We ran B3LYP-D4/C-PCM on the first intermediate in the aqueous cleavage of the Ge-O bond of Ge(OH)-OGeOH (a cluster model of GeO) by F⁻ (3 further explicit waters, etchant at 1 mol/L, associative path; at this point: adduct) and found that its length of the Ge–O bond to the leaving group is 1.883 angstrom.
We ran RPBE at r²SCAN's lattice on a silicon substitutional on hafnium paired with a hafnium-site vacancy in monoclinic HfO2 (charge -3, C1 symmetry, local vibrational mode: the highest of 3, mainly a stretch of O-Si) (remark: its lab check passed, but had no case like this) and found that its harmonic wavenumber ν̃ is 1074 1/cm.
We ran RPBE//r²SCAN+rVV10 on the reaction O-SnMe3* + H2O → O-SnMe2(OH)* + CH4 (co-reactant's ligand exchange; following O-H* + SnMe4 → O-SnMe3* + CH4; the grafted Sn is bonded to one O of the surface) on hydroxylated wurtzite ZnO(0001) surface with a bridging OH density of 5.6 nm⁻² (1.08 nm² slab cell) (remark: r2SCAN+rVV10 missed its lab check on barriers; a higher saddle may lie on the way; the barrier may be largely the molecule's release from another site; the polar slab has an unscreened field; the saddle covers only a later part of the step; the saddle covers only part of the step) and found that its Ea,rev (from adsorbed products) is 1.74 eV.
When an oxygen substitutional on phosphorus paired with a phosphorus-on-indium antisite in ZB InP (charge state +1, C_3v symmetry) is calculated with HSE06 at r²SCAN's lattice (remark: further local modes may be missing), the average distance between the defect O and its 3 neighbouring In atoms in a supercell of 64 lattice sites sampled at a single k-point is 2.167 angstrom and the ⟨d(P–P)⟩ over 3 P neighbors of the defect P (64-site cell, single k-point) is 2.268 angstrom.
When the etch step (*Si)2(*SiF)SiF → the surface without it + SiF2(g) (SiF2 leaving, with its neighbour's F; doped with As; As in place of a subsurface Si, two bonds from the site) on dimerized Si(100)-(2×1) with one terminal Si-F bond per dimer atom (periodic slab with a lateral area of 1.18 nm²) is calculated with r²SCAN+rVV10 (remark: this method missed its lab check on desorption; for the first to leave a perfect terrace; for very heavy doping, and the dopant's effect is uncertain by about 0.1 eV), the desorption energy E_des of the volatile product is 0.52 eV.
When interstitial H in amorphous In2O3 (in cells of 150 atoms) (N = 150 atoms, sample 6) is calculated with HSE06 (remark: a learned potential made the glass; not checked against measurements; the RPA puts such levels lower in energy), the depth of the (+1/-1) level below the conduction band edge with each charge state at its most stable site and only the hydride counted at -1 is -1.38 eV.
We ran HSE06 on a carbon substitutional on silicon paired with an oxygen-site vacancy in alpha-quartz SiO2 (P3_221, no. 154) (total spin moment of 1 μB in the +1 charge state and 0 μB in the 0 charge state, with a metastable structure in the 0 charge state) (remark: one charge is never the lowest (negative U); such values missed their lab check) and found that its E(q = +1, Req of q = 0) − E(q = +1, Req of q = +1) is 3.39 eV and its E(q = 0, Req of q = +1) − E(q = 0, Req of q = 0) is 2.93 eV.
We ran rev-vdW-DF2 on the reaction 2 Ni(iPr-amd)2(g) + SiHCl3(g) + 7 H2(g) → Ni2Si(s) + 4 CH3CH(CH3)NCHCH3(g) + 6 C2H4(g) + 3 HCl(g) + 4 NH3(g) (iPr-amd: N,N'-diisopropylacetamidinate) (remark: this method missed its lab check, putting depositions too far uphill) and found that its electronic energy of reaction is 2.83 eV, its thermodynamic driving force as ΔG of reaction at 200 °C, each gas at 1 bar is -3.49 eV, its thermodynamic driving force as ΔG of reaction at 300 °C, each gas at 1 bar is -4.86 eV and its thermodynamic driving force as ΔG of reaction at 400 °C, each gas at 1 bar is -6.18 eV.
We ran r²SCAN on InGaZnO4 (R3m) with Ge on 11.1% of the Zn sites (1.4×10²¹ cm⁻³) (crystal with Ga and Zn in separate layers, periodic array of neutral dopants, at the undoped r2SCAN lattice, site symmetry m, no spin-orbit coupling) (remark: not checked against measurements) and found that its Fermi energy EF above the conduction-band minimum (CBM) is 1.868 eV.
We ran r²SCAN-D4//ωB97X-D3(BJ) on the pre-reaction complex for the gas-phase abstraction reaction Al(C2H5)3 + O → Al(CH3CH)(C2H5)2 + OH (multiplicity = 3) (remark: not checked against measurements) and found that its H − H(separated reactants) at 298 K is -238.6 kJ mol⁻¹.
We ran HSE06 on r²SCAN geometries on an In atom (with a share of the trapped electrons; neighbours O at 2.12, 2.13, 2.15 and 2.36 Å; nearest metal In at 2.90 Å; 1.72 Å from the defect) at an O vacancy holding one H (charge -1; as H on metal; the missing O was bonded to 4 In; nearest metals In at 1.7 Å, In at 1.8 Å, In at 2.2 Å, In at 2.4 Å and Zn at 3.2 Å) in a-In–Ga–Zn–O with cation ratio In:Ga:Zn = 5:1:3 (remark: such values missed their lab check, which had only other elements; a learned potential made the glass; it may ionize in a larger cell; metals trap two of the electrons, and in HSE06 such forms are almost never as stable as charge +1) and found that its indium-115 quadrupolar coupling C_Q is -198 MHz and its quadrupolar asymmetry is 0.43.
When (001)-oriented polar orthorhombic Hf0.5Zr0.5O2 (space group Pca2_1) between short-circuited nitrogen-terminated MoN(0001) electrodes (8 cation planes in the ordered alloy film, lattice mismatch taken up by straining the NiAs-type MoN, sharp-interface monodomain model, polarization relative to the cubic fluorite parent) is calculated with PBEsol with a finer k-mesh on r²SCAN+rVV10 geometries (remark: the same calculation in HSE06 missed its lab check; the electrode is strained by up to 8.1%; an electrode reconstructed), the hole Schottky barrier height with polarization pointing toward the interface is 1.14 eV.
We ran HSE06 on a titanium substitutional on silicon paired with fluorine at an interstitial site in 4H-SiC (most stable configuration of each charge state) (remark: not checked against measurements) and found that its formation energy relative to the unstrained crystal at -1.5% hydrostatic volume strain, charge -1, Fermi energy at the valence band edge is 307 meV, its formation energy relative to the unstrained crystal at +1.5% hydrostatic volume strain, charge -1, Fermi energy at the valence band edge is -298 meV, its E_form(ε_biax = -2%) − E_form(ε_biax = 0), (001) plane, q = -1, EF = EV is 652 meV, its E_form(ε_biax = +2%) − E_form(ε_biax = 0), (001) plane, q = -1, EF = EV is -832 meV, its formation energy at -1% strain under [100] uniaxial stress relative to the unstrained crystal, charge state -1, energetically most favourable orientation, Fermi level at the valence band maximum is 69 meV and its formation energy at +1% strain under [100] uniaxial stress relative to the unstrained crystal, charge state -1, energetically most favourable orientation, Fermi level at the valence band maximum is -188 meV.
When an ordered monolayer of the carboxylic acid C7H6O2 (R-COOH → RCOO* + ½ H2, R = phenyl) on bare Pt(111) is calculated with optB88-vdW on rev-vdW-DF2 geometries (remark: this kind of calculation missed its lab check), the surface coverage that minimizes the energy per molecule (out of 3.75, 4.28 and 5) is 5.00 molecules/nm².
When a Ga atom (bonded to 5 O; 3.34 Å from the defect) at an O vacancy holding one H (charge +1; as H on metal; the missing O was bonded to 2 Ga and 1 Zn; nearest metals Ga at 1.6 Å, Ga at 2.0 Å, Zn at 2.5 Å, Zn at 3.1 Å and Zn at 3.3 Å) in a-Ga-Zn-O (cation ratio Ga:Zn = 1:1) is calculated with HSE06 on r²SCAN geometries (remark: such values missed their lab check; a learned potential made the glass), the ⁷¹Ga QCC (C_Q) is -23.3 MHz.
When the removal of one surface atom as Ru(g) on initially unpassivated ruthenium (0001) surface with iodine adsorbed to an areal density of 1.3 atoms/nm² (lateral cell area of 0.76 nm²) is calculated with rev-vdW-DF2//r²SCAN+rVV10 (remark: not checked against measurements; an upper bound), the removal energy at the easiest site found, with any ligands taken from the surface is 8.62 eV.
When an O atom (bonded to 2 In and 1 Ga; 2.48 Å from the defect) at an O vacancy holding one H (charge -1; as H on metal; the missing O was bonded to 3 In and 1 Ga; nearest metals In at 1.6 Å, Ga at 1.7 Å, In at 2.4 Å, In at 2.4 Å and Ga at 3.6 Å) in a-In-Ga-O (cation ratio In:Ga = 1:1) is calculated with r²SCAN (remark: not checked against measurements; a learned potential made the glass; metals trap two of the electrons, and in HSE06 such forms are almost never as stable as charge +1; without the cell's charged background, about 0.2 eV higher per unit of positive charge; with the core hole its sign may differ), the initial-state ΔBE(O 1s) vs. the O mean in the defect-free film is -0.06 eV and the ΔEB(O 1s, initial state) with respect to the same site in the defect-free cell is 0.20 eV.
We ran r²SCAN+rVV10 on a single W adatom on Al(111) with 0.25 ML Pb substituted into the top layer (remark: not checked against measurements; a lower route may have been missed; the adatom is metastable, as it's lower once it enters or rearranges the surface; it may sink or react before it hops; the added element's arrangement is assumed) and found that its activation energy for adatom hopping along the easiest direction is 0.859 eV and its activation barrier for atomic exchange between the adatom and the surface layer is 0.627 eV.
We ran optB86b-vdW on r²SCAN geometries on a chromium substitutional on silicon in IrSi (Pnma, no. 62) (chemical potentials bounded by the elemental phases or spontaneous vacancy formation, competing compounds not considered) (remark: not checked against measurements) and found that its heat of solution of bulk chromium at the Ir-rich limit is 1.16 eV and its heat of solution of bulk chromium at the Si-rich limit is 2.45 eV.
We ran harmonic transition-state theory on optB88-vdW//rev-vdW-DF2 on HCl dissociation (HCl* → Cl* + H*) on PtSi(011) (b < a < c), Si terminated, at a Pt precoverage of 7.6 per nm² (simulation cell of 1.58 nm² in the surface plane) (remark: the same calculation in rev-vdW-DF2 missed its lab check on clean surfaces' barriers; the surface itself rearranges; the layer rearranges into a lower form than its reference; the layer has a lower arrangement that the search missed; the saddle has no imaginary mode on a rigid slab) and found that its log10 of the reverse rate coefficient in s⁻¹ per surface site at 300 °C, for unit coverages of the reacting species is -0.2.
When a Ga vacancy near the interface of Al2O3 on the Ga-terminated surface of GaAs(001) (site 0.1 Å inside GaAs from interface 1, where the upper (001) face of GaAs, terminated by cations, meets Al2O3, with 2 As and 3 O nearest neighbours) is calculated with r²SCAN (remark: one site in one model; includes a wider rearrangement of the stack; not converged with the cell's size; the same calculation in HSE06 missed its lab check), the Hubbard U of the defect level, U_eff, with q = -1 as the middle charge state is 0.83 eV and the Hubbard U of the defect level, U_eff, with q = -2 as the middle charge state is -0.21 eV.
We ran detailed balance with unit sticking on r²SCAN+rVV10//rev-vdW-DF2 on cyclo[CH2CH2CH2CH2CH2CH2CHCH] adsorbed on Al/Cu-terminated θ-CuAl2(101) (remark: the same calculation in rev-vdW-DF2 missed its lab check on binding energies) and found that its log10 k_des (s⁻¹) at 200 °C is 8.9, its log10 k_des (s⁻¹) at 300 °C is 10.2 and its log10 k_des (s⁻¹) at 400 °C is 11.1.
When C at a vacancy trap on the Ru sublattice of RuO2 (P4_2/mnm, no. 136) (C coordinated by 3 O, vacancy formation energy included, referenced to diamond and elemental Ru) is calculated with r²SCAN (remark: not checked against measurements; run without spin, though r2SCAN would give the crystal moments), the heat of solution without zero-point correction is 2.14 eV.
We ran r²SCAN with HSE06 band edges on manganese at an interstitial site in Si2CN4 (Aea2, no. 41) (remark: a lower state may be missing) and found that its highest stable defect charge state is 2 e and its lower limit of the stable charge states is -2 e.
When the reaction Mo(C6H6)2* → Mo(cyclo[CCHCHCHCHCH])(C6H6)* + H* on Si-terminated tetragonal MoSi2(112) precovered with 19.4 Mo per nm² (simulation cell of 1.65 nm² in the surface plane) is calculated with rev-vdW-DF2 (remark: this method missed its lab check on clean surfaces' barriers; the surface itself rearranges; an adsorbed state may be short-lived; the barrier may be far too high, as the path may not begin at the reactant's lowest pose), the barrier height from the adsorbed reactant to the transition state is 1.57 eV.
When an aluminum substitutional on silicon paired with a nitrogen-site vacancy in beta-Si3N4 (N site in a shell of 3 Si, mean radius 1.73 Å, charge states 0 and -1 with net moments of 0 μB and 1 μB respectively) is calculated with DD-r²SCAN (remark: such values missed their lab check), the photoluminescence linewidth at 0 K for recombination of a conduction-band electron with the defect in charge state 0 is 0.58 eV and the full width at half maximum of the emission band at 0 K for hole capture at charge -1 is 0.56 eV.
When one N2 molecule in amorphous GeS2 (at one cell's lowest site, centred 3.3 Å from the nearest atom of the undisturbed glass, closest contact N to Ge 2.98 Å) is calculated with r²SCAN+rVV10 (remark: not checked against measurements; a learned potential made the glass), the solution energy (relative to the free gas, negative if bound) is -0.19 eV and the ZPE term in the dissolution energy is 0.03 eV.
When the reaction Al* + THF(g) → Al(THF)* at a top Al atom (originally bonded to 3 F and 3 O) on fluorinated α-Al2O3 (0001) surface with an F coverage of 10.2 nm⁻² (rebuilt surface structure, A_cell = 1.37 nm²) is calculated with RPBE//r²SCAN+rVV10 (remark: not checked against measurements; the surface has many rebuilt forms, and lower ones may exist), the reaction energy of the ligand's uptake is -1.21 eV.
When an In atom (bonded to 6 O; 3.49 Å from the defect) at an O vacancy with one H 2.0 Å away (charge -1; as H on metal; the missing O was bonded to 1 In, 1 Ga and 1 Zn; the metals nearest to the vacant site are Zn at 1.6 Å, Ga at 1.7 Å, In at 2.3 Å, Zn at 3.4 Å and In at 3.4 Å) in a-In–Ga–Zn–O with cation ratio In:Ga:Zn = 5:1:6 is calculated with HSE06 on r²SCAN geometries (remark: such values missed their lab check, which had only other elements; a learned potential made the glass; it may ionize in a larger cell; metals trap two of the electrons, and in HSE06 such forms are almost never as stable as charge +1), the indium-115 quadrupolar coupling C_Q is 249 MHz.
We ran RPBE//r²SCAN+rVV10 on the reaction Mn(C2H5)* + Cl* → Mn vacancy + MnCl(C2H5)(g) at a top Mn atom (originally bonded to 5 Cl) on (10-14) surface of MnCl2 (lateral cell area of 1.58 nm²) (remark: not checked against measurements) and found that its desorption energy of the volatile etch product is 0.47 eV.
We ran r²SCAN+rVV10 on Hf on Ge's site in Ge4SeS3 (P-1) (an ordered alloy, on the 2i site with 3 S neighbours at a mean 2.44 Å) and found that its Bader charge of the Hf atom in charge state +2 is 2.16 e, its Bader charge of the Hf atom in charge state +1 is 1.96 e and its Bader charge of the Hf atom in charge state 0 is 1.94 e.
We ran optB86b-vdW on r²SCAN geometries on Ge on Al's site in Ni2Al3 (P-3m1) (the lowest of the inequivalent sites, rich limits set by the pure elements or spontaneous vacancies, ignoring other compounds) (remark: not checked against measurements) and found that its heat of solution of bulk germanium at the Ni-rich limit is -0.60 eV and its heat of solution of bulk germanium at the Al-rich limit is 0.43 eV.